Relaxed structures from a DFT study of randomly placed interstitial O atoms in TiSi2 (Cmcm); 6.1 per 100 lattice sites, begun on the site that a later DFT search found

They can include metastable forms, forms that only their symmetry keeps from distorting, and reference structures, such as a clean host or a free molecule. Many lattices were held, and may come from another functional. Learned potentials proposed many of the starting structures, and made any amorphous part.

A periodic cell (12 O, 132 Si and 66 Ti atoms), relaxed in PBEsol with the lattice free:
210
Lattice="1.7934 -6.8173 -10.9012 14.1803 -0.0269 3.6234 0.03 -13.5714 7.2315" pbc="T T T"
Ti 1.8 -8.213 -9.96
Si 1.802 -10.187 -8.174
Si 5.344 -10.24 -8.156
Ti 1.812 -5.421 -8.161
Si 3.533 -7.628 -8.127
Si 7.126 -7.645 -8.129
Si 1.843 -12.772 -6.414
Si 5.323 -12.699 -6.358
Si 3.555 -10.199 -6.379
Si 7.116 -10.211 -6.368
Si 10.683 -10.224 -6.378
Ti 1.774 -8.189 -6.364
Ti 5.318 -8.242 -6.373
Ti 8.897 -8.234 -6.391
Ti 12.454 -8.24 -6.378
Si 10.686 -6.16 -6.414
Si 3.566 -6.001 -6.351
Si 7.137 -5.983 -6.42
Si 14.202 -6.066 -6.338
Si 3.581 -17.005 -4.588
Si 1.823 -14.405 -4.63
Ti 3.538 -12.167 -4.562
Ti 7.12 -12.182 -4.571
Ti 10.681 -12.167 -4.554
Ti 14.235 -12.202 -4.561
Si 1.782 -10.172 -4.598
Si 5.329 -10.189 -4.591
Si 8.891 -10.185 -4.606
Si 12.444 -10.199 -4.57
Si 10.668 -7.675 -4.584
Si 14.204 -7.691 -4.559
Si 3.555 -7.618 -4.58
Si 7.123 -7.563 -4.625
Ti 5.362 -5.449 -4.589
Ti 12.41 -5.436 -4.581
Si 5.256 -14.265 -4.544
Si 8.946 -14.257 -4.486
Ti 1.773 -5.446 -4.523
Ti 8.885 -5.447 -4.477
Si 3.567 -3.475 -4.53
O 7.431 -15.929 -4.295
O 8.578 -18.04 -3.032
Si 1.878 -17.059 -2.816
Si 5.306 -17.04 -2.754
Ti 3.565 -15.022 -2.769
Ti 14.218 -15.032 -2.767
Si 1.797 -12.953 -2.761
Si 12.476 -12.79 -2.812
Si 5.318 -12.723 -2.755
Si 8.888 -12.663 -2.757
Si 3.553 -10.16 -2.801
Si 7.106 -10.174 -2.828
Si 10.655 -10.176 -2.786
Si 14.196 -10.204 -2.754
Ti 1.821 -8.206 -2.763
Ti 5.343 -8.171 -2.831
Ti 8.87 -8.189 -2.833
Ti 12.428 -8.202 -2.782
Si 14.204 -6.062 -2.774
Si 3.568 -6.025 -2.761
Si 7.111 -5.99 -2.76
Si 10.639 -6.042 -2.783
Si 5.362 -3.515 -2.785
Si 3.615 -19.588 -2.69
Si 12.494 -17.037 -2.731
Ti 10.699 -14.972 -2.742
Si 1.78 -3.467 -2.717
Si 8.882 -3.444 -2.706
Ti 7.043 -14.835 -2.625
Si 8.913 -16.599 -2.275
Ti 8.93 -19.071 -1.23
Ti 14.251 -12.259 -1.114
Ti 3.531 -12.165 -1.108
Ti 10.722 -12.233 -1.11
Si 5.342 -10.13 -1.08
Si 8.843 -10.118 -1.07
Ti 12.401 -5.508 -1.086
Si 6.963 -16.88 -0.966
Si 1.835 -14.475 -0.958
Si 12.443 -14.37 -0.962
Ti 7.092 -12.183 -0.986
Si 12.377 -10.158 -1.017
Si 10.643 -7.653 -0.994
Si 3.559 -7.613 -0.95
Si 7.09 -7.614 -1.02
Si 14.228 -3.426 -0.974
Ti 5.389 -19.018 -0.933
Ti 12.489 -19.026 -0.94
Si 3.6 -17.003 -0.941
Si 10.796 -17.002 -0.902
Si 14.199 -16.99 -0.866
Si 5.267 -14.33 -0.913
Si 8.903 -14.249 -0.908
Si 1.814 -10.146 -0.93
Si 14.177 -7.593 -0.912
Ti 1.765 -5.416 -0.909
Ti 5.348 -5.43 -0.924
Ti 8.895 -5.431 -0.921
Si 3.589 -3.688 -0.912
Si 10.665 -3.452 -0.926
Si 7.101 -3.433 -0.897
O 3.924 -2.006 -0.889
Si 1.747 -0.776 -0.823
O 8.568 -18.411 0.726
Ti 14.202 -14.974 0.709
Si 7.081 -10.289 0.702
Ti 5.344 -8.159 0.744
Ti 8.81 -8.169 0.71
Si 12.525 -12.834 0.847
O 10.243 -11.613 0.826
Si 1.873 -17.079 0.945
Si 5.348 -17.028 0.895
Si 12.473 -17.02 0.906
Ti 3.563 -15.057 0.884
Ti 7.071 -15.018 0.88
Ti 10.682 -15.041 0.88
Si 1.85 -13.009 0.859
Si 5.327 -12.786 0.88
Si 8.864 -12.736 0.886
O 3.919 -11.643 0.896
O 13.94 -11.648 0.894
Si 14.167 -9.952 0.869
Si 3.643 -9.943 0.881
Ti 1.794 -8.171 0.901
Ti 12.399 -8.232 0.88
Si 7.109 -6.057 0.9
Si 10.606 -6.125 0.856
Si 3.56 -5.982 0.883
Si 14.194 -6.004 0.889
O 12.772 -4.908 0.9
Si 1.791 -3.42 0.941
Si 8.873 -3.449 0.892
Si 12.468 -3.216 0.942
Ti 7.074 -1.459 0.904
Ti 10.629 -1.502 0.898
Si 8.851 -16.732 0.983
Si 10.532 -9.933 1.046
Si 5.366 -3.49 0.985
Ti 3.501 -1.415 1.094
Si 5.331 -14.419 2.639
Si 14.273 -17.271 2.737
Si 7.113 -16.972 2.75
Si 10.671 -17.009 2.702
O 14.607 -15.588 2.664
Si 1.786 -14.492 2.699
Si 8.915 -14.38 2.663
Si 12.435 -14.286 2.681
Ti 7.136 -12.215 2.684
Si 1.779 -10.178 2.676
O 8.269 -8.646 2.736
Si 14.18 -7.576 2.691
Si 3.542 -7.459 2.741
Si 10.64 -7.525 2.742
Ti 1.778 -5.384 2.711
Ti 5.314 -5.386 2.747
Ti 8.912 -5.381 2.703
Si 7.122 -3.421 2.723
Si 10.661 -3.423 2.731
Si 8.883 -0.913 2.702
Si 12.428 -0.794 2.706
Ti 10.717 -12.231 2.813
Si 5.442 -10.367 2.794
Si 8.788 -10.296 2.756
Si 12.386 -10.158 2.773
O 5.812 -8.689 2.816
Si 7.043 -7.448 2.756
Si 14.222 -3.391 2.815
Ti 3.506 -12.285 2.872
Ti 14.29 -12.248 2.881
Ti 12.399 -5.459 2.884
Ti 3.577 -15.009 4.362
Si 12.441 -17.024 4.503
Ti 7.111 -15.041 4.501
Ti 10.703 -15.029 4.493
Si 1.794 -12.96 4.535
Si 5.349 -12.963 4.548
Si 8.95 -12.858 4.519
Si 12.45 -12.806 4.549
Si 3.509 -10.201 4.461
Si 10.608 -10.172 4.536
Si 14.206 -10.169 4.49
Ti 1.803 -8.198 4.506
Ti 12.407 -8.164 4.515
Si 7.125 -5.97 4.522
Si 14.203 -6.006 4.548
Si 12.414 -3.408 4.544
Ti 14.172 -14.996 4.627
Si 10.627 -5.979 4.578
Si 7.252 -10.397 4.677
Ti 8.873 -8.143 4.706
Ti 5.331 -8.115 4.774
Si 5.313 -10.625 6.008
Ti 14.296 -12.249 6.154
Si 12.395 -10.134 6.242
Si 5.386 -14.551 6.319
Si 8.923 -14.505 6.28
Ti 7.224 -12.374 6.284
Ti 3.516 -12.226 6.335
Ti 10.711 -12.19 6.346
Si 10.687 -7.623 6.347
Si 14.208 -7.615 6.322
Si 12.447 -14.367 6.382
Si 8.96 -10.187 6.42
Ti 0.055 -12.26 6.478
Si 5.242 -12.996 8.074
Si 9.018 -12.942 8.109
O 13.85 -11.675 8.125
Si 14.166 -9.982 8.09
Ti 14.245 -15.056 8.172
Si 12.437 -12.769 8.151

A periodic cell (12 O, 132 Si and 66 Ti atoms), relaxed in PBEsol with the lattice free:
210
Lattice="-8.8237 6.7645 7.2575 3.5887 13.594 -3.6179 -10.6227 -0.0452 -10.885" pbc="T T T"
Ti -7.048 12.071 -13.612
Ti -8.83 8.155 -11.796
Si -7.051 10.116 -11.789
Si -8.822 12.548 -11.802
Si -5.312 12.684 -11.831
O -10.338 1.943 -10.027
Si -10.594 7.622 -9.985
Si -7.06 7.562 -9.973
Si -8.813 10.093 -9.996
Si -5.286 10.123 -9.961
Ti -10.57 12.06 -10.016
Ti -7.058 12.073 -9.983
Ti -3.517 12.118 -9.963
Si -8.868 14.109 -10.001
Si -12.281 14.23 -9.994
Si -5.344 14.158 -9.993
O -10.998 15.454 -9.974
Si -10.523 3.645 -9.887
Ti -8.802 5.418 -9.789
Ti -7.117 14.836 -8.356
Ti -12.406 8.1 -8.327
Ti -5.283 8.16 -8.166
Si -14.123 10.122 -8.199
Si -7.063 10.131 -8.162
Si -3.516 10.147 -8.157
Si -10.566 10.16 -8.248
Si -8.823 12.619 -8.16
Si -12.329 12.796 -8.182
Si -12.377 3.354 -8.12
Si -8.814 3.404 -8.052
Si -10.635 6.018 -8.117
Si -7.03 6.009 -8.13
Ti -8.853 8.146 -8.142
Si -5.316 12.667 -8.134
Si -1.759 12.751 -8.145
Si -8.814 16.936 -8.141
Ti -10.688 1.288 -8.02
Ti -14.092 14.871 -8.013
Ti -10.529 14.884 -7.972
Si -12.323 16.999 -7.965
Si -15.881 10.105 -6.453
O -6.747 1.94 -6.373
Ti -5.254 5.43 -6.405
Si -7.061 7.63 -6.352
Si -3.504 7.635 -6.369
Si -8.844 10.108 -6.352
Si -5.283 10.133 -6.361
Si -1.748 10.139 -6.358
Si -12.328 10.371 -6.414
Ti -14.099 12.129 -6.379
Ti 0.015 12.088 -6.361
O -6.816 15.494 -6.395
Si -10.605 3.368 -6.289
Si -14.19 3.534 -6.301
Ti -15.907 5.283 -6.323
Ti -12.37 5.321 -6.31
Ti -8.797 5.367 -6.314
Si -14.154 7.391 -6.299
Si -10.619 7.574 -6.324
O -12.043 8.681 -6.323
Ti -10.575 12.113 -6.342
Ti -7.052 12.093 -6.338
Ti -3.501 12.089 -6.343
Si -8.802 14.167 -6.329
Si -15.895 14.293 -6.332
Si -12.323 14.347 -6.294
Si -5.4 14.264 -6.346
Si -1.722 14.261 -6.338
Si -14.118 16.902 -6.305
Si -10.54 16.925 -6.27
Ti -12.331 18.901 -6.289
Si -6.999 3.634 -6.23
Si -5.202 3.598 -4.584
Si -3.491 6.028 -4.557
Ti -5.28 8.162 -4.562
Ti -1.742 8.167 -4.558
Si -7.048 10.151 -4.563
Si -3.515 10.16 -4.553
Si -1.74 12.766 -4.56
Ti -7.212 1.197 -4.497
Si -8.785 3.397 -4.535
Si -17.71 5.921 -4.531
Si -14.155 5.862 -4.48
Si -10.612 5.989 -4.536
Si -7.037 6.021 -4.544
Ti -15.929 8.156 -4.522
Ti -8.844 8.162 -4.54
Si -17.506 10.11 -4.454
Si 0.017 10.148 -4.545
Si -14.157 10.191 -4.521
Si -10.558 10.201 -4.484
O -17.049 11.767 -4.514
Si 1.773 12.57 -4.536
Si -8.807 12.693 -4.503
Si -5.289 12.733 -4.544
Si -15.705 12.808 -4.517
Si -12.336 12.753 -4.516
Ti -14.068 14.949 -4.509
Ti -10.549 14.928 -4.517
Si -12.336 16.916 -4.494
Si -8.797 16.934 -4.466
Ti -7.068 14.901 -4.386
Ti -3.539 14.93 -4.42
Ti -12.407 8.084 -4.347
Si -3.49 7.619 -2.751
Si 0.027 7.672 -2.757
Si -8.808 10.164 -2.759
Si -5.278 10.166 -2.763
Ti -7.043 12.156 -2.754
O -3.993 1.945 -2.717
O -6.524 1.952 -2.723
Si -6.98 3.613 -2.66
Ti -12.383 5.309 -2.7
Ti -8.81 5.362 -2.717
Ti -5.263 5.422 -2.694
Ti -1.73 5.411 -2.703
Si -17.763 7.489 -2.739
Si -14.226 7.492 -2.717
Si -10.567 7.573 -2.708
Si -7.063 7.61 -2.745
Si -1.753 10.143 -2.748
Si 1.799 10.131 -2.735
Si -12.347 10.18 -2.732
Ti 0.007 12.116 -2.727
Ti -14.072 12.171 -2.688
Ti -10.562 12.184 -2.734
Ti -3.509 12.152 -2.748
Si 1.796 14.127 -2.707
Si -8.819 14.344 -2.698
Si -5.313 14.325 -2.707
Si -1.743 14.331 -2.735
Si -12.324 14.367 -2.715
Si -10.566 16.905 -2.695
Si -7.007 16.929 -2.677
Si -3.51 16.987 -2.668
Ti -8.771 18.884 -2.712
Si -10.569 3.596 -2.603
Si -3.553 3.62 -2.615
Si -15.829 10.113 -2.567
Ti -12.41 8.082 -1.066
Ti -5.269 8.151 -1.071
Ti 0.079 14.92 -1.077
Ti -16.009 8.024 -1.031
Si -10.522 10.242 -1.001
Si -7.089 10.221 -1.01
Si -3.506 10.168 -0.955
Ti -3.507 14.893 -1.032
Si -1.78 3.397 -0.882
Si -14.167 5.895 -0.884
Si -10.61 5.957 -0.902
Si -7.052 6.034 -0.881
Si -3.516 5.982 -0.921
Si 0.019 6.137 -0.914
Ti -8.811 8.186 -0.919
Ti -1.751 8.179 -0.931
Si -14.014 10.199 -0.949
Si 0.022 10.157 -0.936
Si -8.806 12.744 -0.931
Si -5.27 12.726 -0.94
Si -12.304 12.785 -0.922
Si -1.735 12.785 -0.901
Ti -10.566 14.932 -0.908
Ti -7.032 14.932 -0.884
Si -8.798 16.912 -0.898
Si -5.238 16.924 -0.857
Si -8.794 3.383 -0.845
Ti -3.517 1.351 -0.747
Si -5.293 3.505 -0.73
O -11.929 8.779 0.81
Si -5.324 10.419 0.812
Si -3.484 3.42 0.943
Ti -8.822 5.315 0.919
Ti -5.3 5.434 0.918
Ti -1.736 5.388 0.907
Si -14.227 7.433 0.894
Si -10.597 7.509 0.87
Si -3.507 7.475 0.887
Si -7.05 7.598 0.899
O -5.634 8.734 0.924
Si -8.83 10.158 0.892
Si -1.733 10.166 0.861
Ti -3.495 12.125 0.881
Ti -10.538 12.197 0.881
Ti -7.052 12.179 0.853
Si -5.27 14.287 0.89
Si -8.803 14.373 0.884
O -2.913 15.483 0.904
Si -7.028 16.901 0.913
Ti -5.238 18.902 0.913
Si -12.238 10.44 1.044
Si -3.411 17.135 0.978
Si -5.294 3.487 2.589
Ti -8.866 8.104 2.565
Si -10.604 5.847 2.651
Si -3.51 5.931 2.726
Si -7.067 6.041 2.716
Ti -12.4 8.015 2.655
Si -7.089 10.31 2.692
Si -8.814 12.792 2.703
Si -5.244 12.756 2.694
Ti -7.022 14.941 2.699
Si -5.229 16.913 2.721
Si -10.501 10.249 2.806
Ti -5.245 8.087 2.888
Ti -7.017 12.24 4.4
Si -10.678 7.26 4.506
O -8.447 8.768 4.493
Si -7.062 7.574 4.554
Si -8.708 10.443 4.833
Ti -8.981 7.93 6.282

A periodic cell (12 O, 132 Si and 66 Ti atoms), relaxed in PBEsol with the lattice free:
210
Lattice="10.6231 -0.0413 7.2684 -3.5055 -13.5614 3.6608 8.8736 -6.786 -10.8936" pbc="T T T"
Ti 8.877 -8.147 -10.034
Ti 7.145 -12.09 -8.302
Si 8.942 -10.098 -8.294
O 6.673 -15.507 -8.179
Si 7.067 -7.556 -8.202
Si 10.665 -7.601 -8.219
Si 7.149 -9.914 -6.605
Ti 8.871 -8.107 -6.545
Si 10.668 -10.262 -6.446
Ti 12.388 -8.211 -6.362
Si 10.691 -6.032 -6.36
Si 7.073 -5.928 -6.388
Si 7.144 -19.555 -6.323
Si 8.899 -16.989 -6.305
Si 5.359 -12.939 -6.336
Si 8.93 -12.683 -6.308
O 7.563 -11.558 -6.273
Ti 5.317 -8.173 -6.33
Ti 7.122 -14.983 -6.154
Si 5.38 -17.08 -6.126
Ti 8.903 -5.441 -4.693
Si 12.454 -14.341 -4.601
Ti 3.609 -12.214 -4.556
Ti 10.716 -12.212 -4.551
O 9.232 -8.842 -4.604
Si 10.631 -7.655 -4.564
Si 3.578 -7.444 -4.559
Ti 5.305 -5.325 -4.561
Ti 5.383 -18.985 -4.457
Ti 8.928 -18.981 -4.518
Si 10.691 -16.994 -4.479
Si 8.888 -14.355 -4.546
Si 5.387 -10.188 -4.546
Si 12.39 -10.134 -4.5
Si 14.151 -7.622 -4.53
Si 7.001 -7.408 -4.535
Ti 12.416 -5.38 -4.503
Si 3.587 -16.979 -4.429
Si 7.181 -16.984 -4.434
Si 5.36 -14.414 -4.427
Ti 14.243 -12.249 -4.387
Ti 7.104 -12.264 -4.33
Si 8.98 -10.455 -4.039
Ti 10.663 -14.915 -2.878
Ti 14.203 -14.952 -2.834
Si 3.629 -10.26 -2.784
Si 14.2 -10.197 -2.75
Si 17.711 -10.174 -2.788
Ti 15.945 -8.178 -2.765
Ti 8.729 -8.061 -2.755
Si 10.642 -19.569 -2.665
Si 5.382 -16.956 -2.653
Si 8.937 -16.976 -2.668
Si 12.528 -17.022 -2.742
Si 1.785 -16.942 -2.692
Ti 3.572 -14.954 -2.676
Si 16.007 -12.851 -2.687
Si 1.825 -12.798 -2.669
Si 5.314 -12.771 -2.671
Si 8.917 -12.848 -2.667
Si 12.462 -12.836 -2.681
Si 10.857 -10.355 -2.65
Si 7.022 -10.189 -2.67
Ti 5.26 -8.209 -2.735
Ti 12.406 -8.213 -2.701
Si 10.654 -6.133 -2.731
Si 3.564 -5.953 -2.697
Si 14.192 -6.02 -2.711
Si 17.734 -6.015 -2.718
Si 7.022 -5.861 -2.744
O 8.456 -4.82 -2.738
Si 5.31 -3.369 -2.743
Ti 7.15 -14.978 -2.644
O 9.248 -8.867 -0.977
Si 6.97 -7.402 -0.961
Ti 1.779 -5.326 -0.958
Si 3.543 -3.34 -0.96
Ti 12.46 -18.975 -0.876
Si 7.131 -16.96 -0.859
Si 3.532 -16.879 -0.948
O 14.769 -15.574 -0.896
O 11.078 -15.525 -0.904
Si 1.795 -14.429 -0.877
Si 5.351 -14.386 -0.868
Si 8.889 -14.363 -0.857
Si 12.459 -14.377 -0.891
Si 16.012 -14.354 -0.904
Ti 10.73 -12.277 -0.892
Ti 3.589 -12.184 -0.865
Ti 7.094 -12.183 -0.874
Ti 14.253 -12.161 -0.871
Si 5.299 -10.156 -0.855
Si 12.508 -10.22 -0.853
Si 15.941 -10.179 -0.93
O 2.144 -8.75 -0.854
Si 3.567 -7.583 -0.909
Si 10.633 -7.623 -0.904
Si 14.213 -7.611 -0.914
Ti 12.421 -5.391 -0.917
Ti 15.957 -5.432 -0.888
Ti 5.32 -5.28 -0.918
Si 10.634 -3.395 -0.892
Si 10.728 -17.203 -0.781
Si 14.294 -17.217 -0.76
Si 1.844 -10.444 -0.814
Ti 8.916 -5.412 -0.77
Si 7.04 -3.305 -0.842
Si 8.942 -10.524 -0.673
Ti 12.416 -8.164 0.778
Si 3.516 -6.001 0.84
Si 1.773 -3.371 0.812
Ti 3.564 -14.955 0.931
Ti 7.135 -14.964 0.94
Ti 0.019 -14.935 0.925
Si 12.452 -12.878 0.931
Si 1.787 -12.824 0.93
Si 5.357 -12.753 0.925
Si 10.773 -10.446 0.877
Si 7.096 -10.19 0.941
Ti 5.303 -8.166 0.89
Ti 8.775 -8.067 0.868
Si 10.669 -6.038 0.931
Si 14.172 -5.973 0.879
Si 0.026 -5.876 0.869
Si 7.085 -5.891 0.888
Si 8.864 -3.381 0.91
Si 12.392 -3.417 0.922
Si 5.281 -3.343 0.881
Ti 3.513 -1.369 0.862
Si 8.907 -16.97 0.961
Si 12.507 -17.042 1.04
Si 5.321 -16.707 0.983
Si 8.898 -12.832 0.962
Si 0.014 -10.204 0.979
Si 3.601 -10.223 1.031
Si 14.194 -10.21 0.963
Ti 10.66 -14.966 1.101
Ti 14.208 -15.025 1.096
Ti 1.74 -8.131 1.112
Ti 5.304 -5.392 2.541
Ti 3.567 -12.261 2.616
Si 3.48 -3.322 2.617
Si -1.743 -14.373 2.728
Si 1.796 -14.428 2.743
Si 5.396 -10.133 2.692
O 9.35 -8.792 2.724
O 11.853 -8.791 2.691
Si 3.586 -7.534 2.749
Si 7.031 -7.488 2.683
Si 10.593 -7.522 2.723
Ti 1.803 -5.374 2.674
Ti 8.835 -5.355 2.721
Ti 12.43 -5.367 2.724
Si 7.071 -3.37 2.701
Si 10.62 -3.387 2.718
Si 14.163 -3.387 2.737
Si 5.286 -0.816 2.73
Si 10.654 -16.991 2.783
Si 8.872 -14.443 2.788
Si 12.432 -14.437 2.804
Si 5.337 -14.341 2.772
Ti 10.691 -12.261 2.798
Ti 0.039 -12.192 2.752
Ti 7.093 -12.19 2.755
Si 8.962 -10.468 2.815
Si 1.788 -10.216 2.761
Si -0.012 -7.385 2.776
Si -1.782 -10.386 2.887
Si 12.406 -10.441 2.854
Si 5.26 -3.166 4.448
Si 3.61 -9.945 4.546
Ti 1.767 -8.256 4.538
Ti 5.375 -8.219 4.537
Ti 12.402 -8.07 4.52
Si 3.544 -5.951 4.521
Si 10.622 -5.964 4.469
O 4.945 -4.855 4.538
Si 8.854 -3.398 4.515
Si 12.389 -3.397 4.52
Ti 7.074 -1.412 4.546
Ti 10.622 -1.406 4.527
Ti 3.57 -14.951 4.586
Ti 7.131 -14.992 4.574
Ti 10.656 -14.99 4.595
Si 1.767 -12.882 4.551
Si 5.333 -12.778 4.574
Si 8.88 -12.837 4.583
O 3.939 -11.632 4.575
Si 7.137 -10.233 4.561
Si 7.126 -6.096 4.553
Si 10.672 -10.357 4.723
Ti 8.896 -8.205 4.704
Ti 7.096 -12.25 6.333
Si 10.668 -7.426 6.346
Ti 8.852 -5.381 6.31
Si 7.073 -3.391 6.338
Si 10.608 -3.38 6.302
Si 8.855 -0.855 6.346
Si 5.339 -14.376 6.36
Si 8.877 -14.431 6.391
Ti 10.649 -12.269 6.428
Si 8.885 -10.266 6.404
Si 5.395 -10.184 6.425
Si 7.097 -7.63 6.368
Ti 3.553 -12.283 6.534
Ti 8.947 -8.169 8.017
Si 7.137 -10.355 8.077
Si 5.366 -12.806 8.203
Si 8.87 -12.819 8.189
Ti 7.135 -12.223 10.026
